Sc4Sb3Se (No. 65) | r2SCAN | electron-phonon resistivity at 300 K: 22.0 uOhm cm
ordered Sc0.25Ga0.75N (No. 8) | r2SCAN (remark: signs depend on the cell's orientation) | r23^el: -1.02 pm/V | r42^el: -1.00 pm/V | r13^el: 1.07 pm/V | r51^el: 1.06 pm/V | r53^el: -0.24 pm/V | r31^el: -0.26 pm/V